Computed values

Crystal & Space group & Case & Functional & Remark & Electron effective mass [m_0] \\
\hline
ordered In0.6Ga0.4P0.8As0.2 & R3m, #160 & at a pressure of 4 GPa & PBE+D3 & - & 0.08 \\
Hf3Si3N8 & Imm2, #44 & - & DFT (LDA) & - & 0.83 \\
WMo3S2Se6 & Cm & -4.5% biaxial strain in the (100) plane, other dimensions held & PBE+D3(BJ) & doubtful & 0.39 \\
cubic double perovskite MgSr2TeO6 & Fm-3m & - & DFT (r2SCAN) & - & 0.40 \\
rhombohedral BiAlO3 & R3c, #161 & - & DFT-PBEsol & - & 0.40 \\
Cd2MnSiO6 & Fm-3m, #225 & - & DFT-PBEsol & not the ground state & 0.23 \\
ScTaO4 & Cmc2_1, #36 & - & DFT-PBEsol & doubtful & 2.02 \\
pre-perovskite PbTiO3 & I4/m & +2% biaxial strain in the (110) plane, other dimensions held & DFT-PBEsol & - & 0.99 \\
AuAlO2 & R-3m & - & DFT-PBE & - & 0.52 \\
ordered Ge0.5Sn0.5SSe & - & free-standing 2D crystal, uniaxial ε = +2.4% along the shortest lattice translation & DFT (LDA) & - & 0.35 \\
CO2 & P6_222, #180 & - & DFT (r2SCAN) & - & 1.23 \\
SnSi4Ge5 & Cm & +0.8% uniaxial strain along [001] & DFT-PBEsol & doubtful: the gap is so narrow that the bands may be inverted & 0.23 \\
AlPO4 & I-4 & - & AM05 & - & 1.28 \\
rhombohedral YOF & - & biaxially strained by +2.4% in the (0001) plane & DFT-PBEsol & doubtful: the result may have an error that comes from the set-up or the analysis & 1.32 \\
Mg3Zn3Ga4N8 & C2 & - & DFT (r2SCAN) & - & 0.16 \\
Ga5AlN6 & R3, #146 & ε = +1% along [0001], all other strain components zero & DFT (r2SCAN) & - & 0.20 \\